First-principles data

strontium- and tin-codoped wurtzite AlN, with 4.17% and 4.17% of cation sites occupied, respectively, stress-free, one quasi-random Al44Sr2Sn2N48 cell / HSE (remark: this method missed its lab check) / theoretical bandgap energy (counting any defect levels) 4.16 eV
the aqueous cleavage of the Si-O bond of SiF3-OSi(OH)2F (a cluster model of SiO2) by HF, 3 further explicit waters, etchant at 1 mol/L, associative path / LC-ωPBE-D3(BJ)/SMD//B3LYP-D4 (remark: this method missed its lab check) / effective activation Gibbs energy at 25 °C (maximum rise above the lowest preceding minimum, reactants included) 24.0 kJ/mol / log10 of the reaction rate per bond in 1/s from the Eyring equation at 25 °C with 1 M etchant 8.6
vapor-phase elimination of atomic O from Ni(O)H to give NiH / CCSD(T)//ωB97X-D3(BJ) (remark: not checked against measurements; a ground state's spin is unsure) / BDE(0 K) 2.99 eV
α-cristobalite SiO2(101) with 2.4 OSiMe3 and 2.4 OH per nm², reacted H2O2 (split into CH4O (with CH3 from the slab, with no bond to the surface) and OH (on Si)), coverage 0.61 per nm² / r2SCAN on r2SCAN+rVV10 geometries (remark: one of several forms of this termination; other products may be lower) / vacuum level with the adsorbate relative to that of the adsorbate-free surface 0.34 eV
gaseous TeHBr, name: bromohydridotellurium / ωB97M-V//ωB97X-D3(BJ) / tellurium 5p content of the orbital vacated by vertical electron removal 83 % / bromine 4p content of the orbital vacated by vertical electron removal 17 % / rms radius of the hole orbital for vertical ionization 1.8 Å
layered hexagonal GaN alloyed with Er (4.17% of the cation sublattice), flat layers imposed, stress-free, one quasi-random Ga46Er2N48 cell / r2SCAN+rVV10 / average Bader charge per Ga atom 1.70 e / average Bader charge per Er atom 1.93 e / average Bader charge per N atom -1.71 e
amorphous Al2O3 with 7.2 OH per nm², reaction O-H* + MoO2Br2 → O-MoO2Br* + HBr, 1.11 nm² cell, gas at 10 Pa / transition-state theory on HSE06-D3(BJ)//r2SCAN+rVV10 (remark: not checked against measurements; one patch of a glass that a learned potential made; other bonds change too; the slab has a lower form) / Ea,des of the gaseous product at 250 °C (Arrhenius) 0.48 eV / log10(k_des/s⁻¹) of the gaseous product at 250 °C 10.4
gas-phase ion-pair formation e⁻ + Si(iBu)Cl2 → SiCl2⁻ + iBu⁺ (rearranged) + e⁻ / ωB97M-V//ωB97X-D3(BJ) (remark: not checked against measurements) / thermochemical threshold Eth(0 K) 7.09 eV
the gas-phase dissociative electron attachment e⁻ + Nb(O)H → NbH + O⁻ / r2SCAN-D4//ωB97X-D3(BJ) (remark: not checked against measurements) / thermochemical threshold Eth(0 K) 6.11 eV
SiH4 on clean TiN(100), coverage 0.86 per nm², intact / RPA@PBEsol//r2SCAN+rVV10 (remark: not checked against measurements) / adsorption energy, defined as E(adsorbate/surface) − E(surface) − E(free adsorbate) -0.51 eV
N_O in amorphous In-Ga oxide (In:Ga = 2:1), at an O site originally bonded to In at 2.12 Å, In at 2.15 Å, In at 2.24 Å, In at 2.26 Å / r²SCAN (remark: a learned potential made the glass; not checked against measurements, and a related check on crystals missed; a single hole may be bound too weakly; one site in one model) / effective U of the defect -0.07 eV
low-density a-InGaZnO4 (ρ = 5.24 g/cm³), O atom (bonded to 1 In and 2 Ga; 3.70 Å from the defect) at an O vacancy (charge +2; the missing O was bonded to 2 In and 1 Zn; nearest metals In at 2.0 Å, In at 2.1 Å, Zn at 2.3 Å, Ga at 3.1 Å and Zn at 3.2 Å) / HSE06 on r2SCAN geometries (remark: such values missed their lab check; a learned potential made the glass; includes a lasting rearrangement of the glass) / C_Q(¹⁷O) 3.70 MHz